| crystal | symmetry | case | theory | remark | result |
|---|---|---|---|---|---|
| CdLa₂MnO₆ | #148 | - | B3LYP | - | largest on-site spin moment 2.687 Bohr magnetons |
| C₁₈H₁₅IF₃NO | #1 | - | r2SCAN+D3(BJ) | - | volume 10.5 A^3/atom |
| Ca₄Zr₃O₁₀ | #139 | - | GGA-PBEsol | - | formation enthalpy -3.17 eV atom⁻¹ |
| Nb₂VMn₃ | #194 | moments aligned in the same direction | HSE | doubtful | total magnetic moment per atom 0.92 μ_B/atom |
| LaPtAl | #12 | - | r²SCAN | - | formation enthalpy -1.04 eV atom⁻¹ |
| Sr2GaSe4 | P21/c | - | PET-OMat-S (machine-learned potential) | - | bulk elastic modulus 31 GPa |
| CrNi₃Al₂ | #65 | keeping the CrRu₃Al₂ lattice | GGA-PBEsol | - | average nearest-neighbor distance 2.541 Å; average first-shell bond length around the Ni site 2.691 Å |
| YHf2Al4 | I4/mmm | -0.8% biaxial strain in the (001) plane | r²SCAN | - | strain perpendicular to the (001) plane 0.597 % |
| Ca2In | P-62m | on the lattice of Sr2In | GGA-PBEsol | - | bulk elastic modulus 12 GPa |
| Co₃CuIn₂ | #156 | at p = 4.5 GPa | LDA | - | density of states N(E) averaged over approximately E_F ± 0.2 eV 1.140 states/eV per atom; spin polarisation in the vicinity of the Fermi level -62.35 %; largest on-site spin moment 1.446 Bohr magnetons |
| CaLaRh₄Ge₄ | #123 | - | HSE | - | volume 18.1 A^3/atom |
| Li₂BeSn | #216 | - | MS0 | - | formation enthalpy -0.20 eV atom⁻¹ |